Q: What does DFT-PBEsol give for LaPbSbO6 [P312] (+1% biaxial strain in the (11-20) plane)?
A: The lowest optical phonon at the zone centre (negative if imaginary) is 90.11 cm⁻¹, the mean electronic relative permittivity is 4.515 and the long-wavelength refractive index (mean over directions) is 2.125.

Task: estimate the DFT-PBEsol result for Se7Sn5 [C2/m, #12].
Answer: lowest optical phonon at the zone centre (negative if imaginary) 23.39 cm⁻¹

Q: What does Stillinger-Weber (force field) give for Cd3Se3TeZn [Pm, #6] ((010) plane strained biaxially by -2.4%, remaining dimensions unchanged)?
A: The lowest optical phonon at the zone centre (negative if imaginary) is 69.09 cm⁻¹.

Q: What does PET-MAD-S 1.6 (machine-learned potential) give for hexagonal B2Ti ((10-10) biaxial strain, ε = +2.4%)?
A: The lowest optical phonon at the zone centre (negative if imaginary) is 450.5 cm⁻¹.